Task: estimate the r2SCAN with half a core hole result for the mean spectrum of 8 random O atoms in amorphous oxide with a metal composition of In:Ga:Zn = 3:1:2 (defect-free quenched configuration #2, spectral broadening 1 eV, measured ZnO peak used as the energy calibration standard) (remark: not checked against measurements; a learned potential made the glass).
Answer: O K-edge absorption cross section at the 1st of 3 peaks 0.99 Mb, cross section at the 2nd of 3 maxima in the O K-edge NEXAFS 0.96 Mb and σ_abs at the 3rd of 3 O K-edge peaks 0.40 Mb

Q: What does PBEsol on HSE06 geometries give for arsenic at the silicon position next to the hydrogen interstitial in α-quartz silicon(IV) oxide (charge -1, spin 1/2, about C1 symmetry, nucleus: Si with 4 O at 1.58 to 1.63 Å, 2.94 Å from the atom with the most spin) (remark: this charge is never the stable one)?
A: The site spin magnetisation (Voronoi-cell integration) is 0.011 electrons.

Task: estimate the RPBE//r2SCAN+rVV10 result for initially bare Cu(111), after adsorbing 13.7 I per nm² (0.66 nm² cell) (remark: a rebuilt layer, which a real surface needn't reach; r2SCAN+rVV10 missed its lab check on level shifts; r2SCAN+rVV10's magnetism here may be an artefact).
Answer: work function (WF) 5.58 eV and ΔΦ relative to the unmodified surface 0.91 eV

Q: What does DFT-r2SCAN give for Ce-doped polar orthorhombic HfO2 (Pca2₁) with Ce on 6.25% of cation sites ((001) thin film under 0% biaxial strain, one quasirandom Hf30Ce2O64 supercell) (remark: not checked against measurements)?
A: The tr(ε^S)/3 (static, relative) is 22.9, the ε⊥ (static, normal to the film plane, fixed strain) is 23.6, the mean electronic dielectric constant is 4.86, the clamped static relative permittivity along a (long axis) is 20.2, the ε22^S (static) is 24.8 and the clamped static relative permittivity along the polar axis c is 23.6.

Task: estimate the r2SCAN molecular dynamics result for one impact of a neutral 25 eV Ar atom on fluorinated monoclinic HfO2(-111) with 18.3 × 10¹⁴ F atoms/cm² (incident along the normal, aimed at a point 0.1 Å from the middle of the widest gap between the top atoms, on a line that passes 1.73 Å from F 1.0 Å above the top and 1.85 Å from F 0.3 Å above the top, slab at 0 K, depths below the host's highest atom, negative above it) (remark: one trajectory, not a mean).
Answer: Ek(slab) after 39 fs 8.63 eV, Ek(slab) after 48.8 fs 9.60 eV, Ek(slab) after 59.2 fs 9.15 eV, Ek(slab) after 69.4 fs 6.71 eV, Ek(slab) after 79.7 fs 7.09 eV and Ek(slab) after 90 fs 7.37 eV

Task: estimate the r2SCAN+rVV10 result for Ti-doped polar orthorhombic ZrO2 (Pca2₁) with Ti on 6.25% of cation sites ((111) thin film under -1% biaxial strain, one quasirandom Zr30Ti2O64 supercell) (remark: not checked against measurements).
Answer: cell length a 5.239 Å, lattice constant b 5.019 Å and c-axis length 5.048 Å

Task: estimate the HSE06 on r2SCAN geometries result for a Ga atom (bonded to 5 O; 3.45 Å from the defect) at interstitial H (charge -1; as a hydroxyl; nearest metals Ga at 2.4 Å, Ga at 2.5 Å, Ga at 2.9 Å, In at 3.1 Å and Ga at 3.3 Å) in amorphous oxide with a metal composition of In:Ga:Zn = 1:4:1 (remark: such values missed their lab check; a learned potential made the glass; metals trap two of the electrons, and in HSE06 such forms are almost never as stable as charge +1).
Answer: ⁷¹Ga NMR quadrupolar coupling parameter C_Q -20.5 MHz

Q: What does r2SCAN with HSE06 band edges give for the phosphorus interstitial in beta-moly disilicide (P6_222, no. 180) (under the most favourable growth conditions for the dopant, Δμ_P = -0.27 eV relative to the elemental phase) (remark: an unsure finite-size correction; a lower state may be missing; not checked against measurements)?
A: The ΔEf(q = -1) with the Fermi energy at the VBM is 7.68 eV, the ΔEf(q = -2) with the Fermi energy at the VBM is 8.43 eV and the formation energy (EF = Eg/2) is 7.42 eV.

Q: What does ωB97X-D3(BJ) give for the gas-phase TS for protolytic formation of IrF5I from IrF6 and HI with release of HF (quartet path, step 2 of 2)?
A: The iridium–fluorine distance for the bond that the reaction cleaves is 2.49 Å, the Mayer bond order of the reaction's scissile Ir–F bond is 0.19, the hydrogen–iodine distance for the bond that the reaction cleaves is 4.03 Å, the Mayer bond order of the reaction's scissile H–I bond is 0.00, the Ir-I internuclear distance for the bond formed in going from reactants to products is 3.34 Å and the Mayer bond order of the Ir–I bond formed in the reaction is 0.23.

Task: estimate the r2SCAN+rVV10 result for a free-standing Hf0.5Zr0.5O2 slab (parent phase: polar orthorhombic Pca21, orientation: (111), cation layers: 5) (polarization along c, Hf and Zr on alternating planes, (1×2) surface cell of 91 Å² with 1 OH⁻ bound to the positive side and 1 H⁺ to the negative side) (remark: the same calculation in HSE06 missed its lab check; sensitive to the arrangement of H; the k-mesh can miss a band edge).
Answer: ionisation potential from the bulk valence band maximum at the positively polarised face 6.63 eV and IE from the bulk valence band edge (P⁻ face) 7.34 eV

Q: What does LAK on r2SCAN geometries give for an O atom (bonded to 1 In, 1 Ga and 1 Zn; 3.54 Å from the defect) at interstitial H (charge +1; as a hydroxyl; nearest metals Ga at 2.4 Å, Ga at 2.4 Å, In at 2.9 Å, In at 3.1 Å and Ga at 3.1 Å) in amorphous oxide with a metal composition of In:Ga:Zn = 2:2:1 (remark: such values missed their lab check; a learned potential made the glass)?
A: The ¹⁷O quadrupolar coupling constant C_Q is 5.18 MHz.

Q: What does r2SCAN + T-matrix and Boltzmann transport give for antimony at the boron position in c-boron nitride (q = +1, S = 1/2, n_def = 1 × 10²⁰ cm⁻³, no scattering by free electrons or holes) (remark: this method missed its lab check on dopants that give free carriers; the defect's scattering is probably a little low; leaves out scattering by the defect's spin or reorientation)?
A: The lattice thermal conductivity (T = 300 K, boundary mean free path Λb = 20 nm) is 52.8 W m-1 K-1, the lattice thermal conductivity (T = 300 K, boundary mean free path Λb = 100 nm) is 118 W m-1 K-1 and the lattice thermal conductivity (T = 300 K, boundary mean free path Λb = 1000 nm) is 184 W m-1 K-1.

Task: estimate the DFT-PBEsol result for DyAlO3 crystallized in a perovskite lattice (equilibrium Pnma lattice, pseudocubic a, b, c from shortest to longest, single domain under constant strain at 0 K) (remark: not checked against measurements).
Answer: large-signal permittivity along c over ±1 MV/cm 16.9, field-induced polarization at 1 MV/cm along the c axis 1.41 μC/cm² and dielectric energy density at an applied field of 1 MV/cm in the c direction 0.70 J/cm³

Task: estimate the DFT-r2SCAN result for a Si dangling bond (backed by two O and one Ge) near the interface of SiO2 on Ge(001) (1.1 Å into the amorphous SiO2 from interface 2, total charge +1, reaction: Si-H + H on an anion → bare Si + H2) (remark: one path at one site in one model; the bonds that change differ from those named; the reactants have a lower arrangement; only H's modes are counted, with one too many at the saddle; the same calculation in HSE06 missed its lab check).
Answer: ZPE correction to the forward barrier (H) -0.165 eV, zero-point energy of the transition state minus that of the reactant state, with deuterium -0.117 eV, change in reverse barrier height due to zero-point energy, H case 0.025 eV, zero-point shift of the backward barrier, ²H 0.018 eV, zero-point energy correction to the reaction energy, with hydrogen -0.190 eV and ZPE correction to the reaction energy (D) -0.134 eV

Task: estimate the RPBE ΔSCF on r2SCAN+rVV10 geometries result for a Ga atom (in CH3Ga; bonded to C, and to 3 Ir of the surface) of reacted GaMe3 (split into CH3Ga (on Ir) and 2 × CH3 (on Ir)) on Ir(111), with a quarter layer of O in fcc hollows (2×2) (coverage 0.98 per nm²) (remark: its lab check passed, but had no case like this; its calibration, in a metal, may not carry over; other products may be lower).
Answer: Ga 2p3/2 binding energy (referenced to the Fermi level, calibrated to one measured line) 1116.43 eV

Q: What does HSE06 (partly with r2SCAN force constants) + T-matrix and Boltzmann transport give for Au on C's site in 4H-SiC (P63mc) (4H polytype, hexagonal (h) C site, charge +1, no free-carrier scattering, averaged over directions) (remark: the same calculation in r2SCAN missed its lab check on dopants that give free carriers; the defect's scattering is probably a little low; from a small supercell, whose images affect the defect strongly)?
A: The lattice contribution to the thermal conductivity at 300 K with 1 × 10¹⁷ defects per cm³ is 466 W m-1 K-1, the κph (T = 300 K, n_def = 1 × 10¹⁸ cm⁻³) is 427 W m-1 K-1, the lattice thermal conductivity at 300 K for a defect concentration of 1 × 10¹⁹ cm⁻³ is 271 W m-1 K-1 and the lattice heat conductivity for 1 × 10²⁰ defects per cubic centimetre at 300 K is 84.8 W m-1 K-1.

Task: estimate the DFT-HSE06 result for Ge on Si's site next to N on Si's site in diamond cubic Si (Fd-3m) (in its lowest form at each charge).
Answer: ΔEf (q = -1, EF = E_VBM) at a hydrostatic volume change ΔV/V0 = -1.5% -191 meV, ΔEf (q = -1, EF = E_VBM) at a hydrostatic volume change ΔV/V0 = +1.5% 178 meV, formation energy relative to the unstrained crystal at -2% biaxial strain in the (001) plane, most stable orientation, defect charge -1, Fermi energy at the valence band edge -485 meV, formation energy relative to the unstrained crystal at +2% biaxial strain in the (001) plane, most stable orientation, defect charge -1, Fermi energy at the valence band edge 86 meV, E_form(ε = -1%) − E_form(ε = 0), uniaxial σ ∥ [110], q = -1, EF = EV, lowest-energy orientation -224 meV and E_form(ε = +1%) − E_form(ε = 0), uniaxial σ ∥ [110], q = -1, EF = EV, lowest-energy orientation -51 meV

Q: What does scalar-relativistic CCSD(T) give for a neutral Be atom interacting with a neutral I atom in vacuum (lowest state found, head-on (180° c.m. scattering), c.m. energies) (remark: not checked against measurements)?
A: The closest-approach distance at 1 eV is 1.649 Å, the closest-approach distance at 3 eV is 1.561 Å, the closest-approach distance at 10 eV is 1.380 Å, the closest-approach distance at 30 eV is 1.137 Å, the closest-approach distance at 100 eV is 0.831 Å and the closest-approach distance at 300 eV is 0.596 Å.

Task: estimate the dielectric-dependent range-separated hybrid r2SCAN result for Ta on W's site beside O on Se's site in free-standing monolayer 2H-WSe2 (remark: depends on the cell's size; such values missed their lab check).
Answer: transition level ε(0/+1) measured from the VBM 0.00 eV, transition level ε(0/+1) measured down from the CBM 2.58 eV and ε(+1/0) − E_vac -5.77 eV

Q: What does rev-vdW-DF2 give for RhCp adsorbed on Si-terminated MnP-type RhSi(011) (axes b < a < c)?
A: The shortest adsorbate-to-substrate Rh–Si bond distance is 2.33 Å, the shortest adsorbate-surface Rh-Rh bond length is 2.77 Å, the maximum Rh-C bond length within the adsorbate is 2.25 Å and the d_max(C-C) within the adsorbate is 1.44 Å.

Q: What does RPBE-D3//r2SCAN+rVV10 give for CH2 adsorbed on fluorinated α-Al2O3(0001), with 15.3 bridging F per nm² (coverage 0.73 per nm², reacted: CH2F (with F from the surface, on Al)) (remark: not checked against measurements; other products may be lower)?
A: The ΔE_ads, reactive, from the gas phase (exothermic < 0) is -0.69 eV.

Task: estimate the harmonic transition-state theory on optB88-vdW//rev-vdW-DF2 result for breakdown of SiF3CH3 already adsorbed on tungsten (110) into CH3* and SiF3* (remark: the same calculation in rev-vdW-DF2 missed its lab check on barriers; DFT didn't follow the whole path).
Answer: 200 °C forward rate constant, log10(k/s⁻¹) 4.1, 300 °C forward rate constant, log10(k/s⁻¹) 5.3, 400 °C forward rate constant, log10(k/s⁻¹) 6.0, log10 of the reverse reaction rate per site in s⁻¹ at unit coverages and 300 °C -1.8 and log₁₀ of the surface reaction probability per collision from the gas phase at 300 °C -7.0

Task: estimate the DFT-PBEsol result for wurtzite-structure GaN with 25% of its cation sites occupied by Yb (unstressed single-domain crystal, disorder represented by a single Ga36Yb12N48 quasirandom cell) (remark: not checked against measurements).
Answer: stress-form piezoelectric constant (e33) 1.56 C/m2, stress-form piezoelectric constant (e31) -0.57 C/m2, stress-form piezoelectric constant (e15) -0.29 C/m2 and effective thin-film piezoelectric coefficient e31,f -1.31 C/m2

Task: estimate the HSE06-D3(BJ)//r2SCAN+rVV10 result for the reaction AsH3(g) → AsH2* + H* (dissociative adsorption) at the two atoms of one dimer (bare Si and bare Si) on clean (2×1)-reconstructed Si0.5Ge0.5(001) under −2.0% epitaxial strain, matched to Si (2.36 nm² surface cell) (remark: r2SCAN+rVV10 missed its lab check on barriers; one random arrangement of the alloy).
Answer: Ea (relative to the adsorbed state) 0.82 eV, ΔETS with reactants at infinite separation as reference -0.45 eV and activation energy of the reverse reaction 2.05 eV